Simulation summary

r2SCAN with spin–orbit coupling predicts that mobile holes (h⁺) in CaSe4Sr3 (No. 123) has a Seebeck coefficient (1e+18 cm⁻³ doping, 900 K) of 654 uV/K, a Seebeck coefficient (1e+19 cm⁻³ doping, 900 K) of 456 uV/K, a Seebeck coefficient (1e+20 cm⁻³ doping, 900 K) of 264 uV/K and a Seebeck coefficient (1e+21 cm⁻³ doping, 900 K) of 113 uV/K.
r2SCAN with spin–orbit coupling gives electrons in SbAsO4 (P21/m) a Seebeck coefficient (1e+18 cm⁻³ doping, 900 K) of -770 uV/K, a Seebeck coefficient (1e+19 cm⁻³ doping, 900 K) of -572 uV/K, a Seebeck coefficient (1e+20 cm⁻³ doping, 900 K) of -375 uV/K and a Seebeck coefficient (1e+21 cm⁻³ doping, 900 K) of -187 uV/K.
r2SCAN with spin–orbit coupling predicts that holes in ZnAs2O4 (P21/c) has a Seebeck coefficient (1e+18 cm⁻³ doping, 900 K) of 813 uV/K, a Seebeck coefficient (1e+19 cm⁻³ doping, 900 K) of 614 uV/K, a Seebeck coefficient (1e+20 cm⁻³ doping, 900 K) of 416 uV/K and a Seebeck coefficient (1e+21 cm⁻³ doping, 900 K) of 220 uV/K.
r2SCAN with spin–orbit coupling predicts that negative charge carriers (e⁻) in Hf2PdRuSb2 (No. 122) (remark: The undoped crystal's own electrons and holes change the coefficient by 10 μV/K or more up to 10¹⁹ per cm³ at 900 K, and the second set's often at heavier doping and lower temperature too. Those values hang on the gap, and on giving electrons and holes the same relaxation time. HSE06 gives these bands a gap of 1.12 eV) has a Seebeck coefficient (1e+18 cm⁻³ doping, 900 K) of -251 uV/K, a Seebeck coefficient (1e+19 cm⁻³ doping, 900 K) of -466 uV/K, a Seebeck coefficient (1e+20 cm⁻³ doping, 900 K) of -283 uV/K and a Seebeck coefficient (1e+21 cm⁻³ doping, 900 K) of -118 uV/K.
r2SCAN with spin–orbit coupling gives holes in high-temperature clinoenstatite (MgSiO3) (C2/c) a Seebeck coefficient (1e+18 cm⁻³ doping, 900 K) of 780 uV/K, a Seebeck coefficient (1e+19 cm⁻³ doping, 900 K) of 582 uV/K, a Seebeck coefficient (1e+20 cm⁻³ doping, 900 K) of 383 uV/K and a Seebeck coefficient (1e+21 cm⁻³ doping, 900 K) of 185 uV/K.
HSE06 with spin–orbit coupling predicts that negative charge carriers (e⁻) in F8Na3Ta (No. 15) (remark: The electrons are so heavy that they may hop rather than move in bands, which the calculation assumes) has a Seebeck coefficient (1e+18 cm⁻³ doping, 900 K) of -808 uV/K, a Seebeck coefficient (1e+19 cm⁻³ doping, 900 K) of -609 uV/K, a Seebeck coefficient (1e+20 cm⁻³ doping, 900 K) of -410 uV/K and a Seebeck coefficient (1e+21 cm⁻³ doping, 900 K) of -207 uV/K.
r2SCAN with spin–orbit coupling gives negative charge carriers (e⁻) in La2Mo2O9 (No. 1) (remark: The electrons are so heavy that they may hop rather than move in bands, which the calculation assumes) a Seebeck coefficient (1e+18 cm⁻³ doping, 900 K) of -814 uV/K, a Seebeck coefficient (1e+19 cm⁻³ doping, 900 K) of -616 uV/K, a Seebeck coefficient (1e+20 cm⁻³ doping, 900 K) of -418 uV/K and a Seebeck coefficient (1e+21 cm⁻³ doping, 900 K) of -222 uV/K.
r2SCAN with spin–orbit coupling gives negative charge carriers (e⁻) in F4Pt (No. 43) (remark: The electrons are so heavy that they may hop rather than move in bands, which the calculation assumes) a Seebeck coefficient (1e+18 cm⁻³ doping, 900 K) of -848 uV/K, a Seebeck coefficient (1e+19 cm⁻³ doping, 900 K) of -655 uV/K, a Seebeck coefficient (1e+20 cm⁻³ doping, 900 K) of -457 uV/K and a Seebeck coefficient (1e+21 cm⁻³ doping, 900 K) of -257 uV/K.
HSE06 with spin–orbit coupling predicts that negative charge carriers (e⁻) in Ba3O7Sn2 (No. 65) has a Seebeck coefficient (1e+18 cm⁻³ doping, 900 K) of -495 uV/K, a Seebeck coefficient (1e+19 cm⁻³ doping, 900 K) of -300 uV/K and a Seebeck coefficient (1e+20 cm⁻³ doping, 900 K) of -126 uV/K.
r2SCAN with spin–orbit coupling gives mobile holes (h⁺) in Ag3S4V (No. 31) (remark: The undoped crystal's own electrons and holes change the coefficient by 10 μV/K or more up to 10¹⁸ per cm³ at 600 K and up to 10¹⁹ at 900 K, and the second set's often at heavier doping and lower temperature too. Those values hang on the gap, and on giving electrons and holes the same relaxation time. r2SCAN usually makes a gap too narrow. HSE06 gives these bands a gap of 1.38 eV) a Seebeck coefficient (1e+18 cm⁻³ doping, 900 K) of 288 uV/K, a Seebeck coefficient (1e+19 cm⁻³ doping, 900 K) of 426 uV/K, a Seebeck coefficient (1e+20 cm⁻³ doping, 900 K) of 283 uV/K and a Seebeck coefficient (1e+21 cm⁻³ doping, 900 K) of 121 uV/K.
r2SCAN with spin–orbit coupling predicts that negative charge carriers (e⁻) in Al2Cu2SSe3 (No. 5) has a Seebeck coefficient (1e+18 cm⁻³ doping, 900 K) of -434 uV/K, a Seebeck coefficient (1e+19 cm⁻³ doping, 900 K) of -244 uV/K and a Seebeck coefficient (1e+20 cm⁻³ doping, 900 K) of -120 uV/K.
HSE06 with spin–orbit coupling predicts that electrons in Ba2Ag2TeSF2 (P4mm) has a Seebeck coefficient (1e+18 cm⁻³ doping, 900 K) of -507 uV/K, a Seebeck coefficient (1e+19 cm⁻³ doping, 900 K) of -311 uV/K and a Seebeck coefficient (1e+20 cm⁻³ doping, 900 K) of -136 uV/K.
r2SCAN with spin–orbit coupling gives mobile holes (h⁺) in GaK2NaP2 (No. 72) a Seebeck coefficient (1e+18 cm⁻³ doping, 900 K) of 808 uV/K, a Seebeck coefficient (1e+19 cm⁻³ doping, 900 K) of 610 uV/K, a Seebeck coefficient (1e+20 cm⁻³ doping, 900 K) of 412 uV/K and a Seebeck coefficient (1e+21 cm⁻³ doping, 900 K) of 216 uV/K.
HSE06 with spin–orbit coupling predicts that negative charge carriers (e⁻) in Ca3LiO6Sb (No. 167) has a Seebeck coefficient (1e+18 cm⁻³ doping, 900 K) of -530 uV/K, a Seebeck coefficient (1e+19 cm⁻³ doping, 900 K) of -334 uV/K and a Seebeck coefficient (1e+20 cm⁻³ doping, 900 K) of -153 uV/K.
r2SCAN with spin–orbit coupling gives holes in CaZrSi2O7 (C2) a Seebeck coefficient (1e+18 cm⁻³ doping, 900 K) of 837 uV/K, a Seebeck coefficient (1e+19 cm⁻³ doping, 900 K) of 639 uV/K, a Seebeck coefficient (1e+20 cm⁻³ doping, 900 K) of 441 uV/K and a Seebeck coefficient (1e+21 cm⁻³ doping, 900 K) of 244 uV/K.
HSE06 with spin–orbit coupling predicts that mobile holes (h⁺) in OsPS (No. 14) has a Seebeck coefficient (1e+18 cm⁻³ doping, 900 K) of 794 uV/K, a Seebeck coefficient (1e+19 cm⁻³ doping, 900 K) of 597 uV/K, a Seebeck coefficient (1e+20 cm⁻³ doping, 900 K) of 399 uV/K and a Seebeck coefficient (1e+21 cm⁻³ doping, 900 K) of 203 uV/K.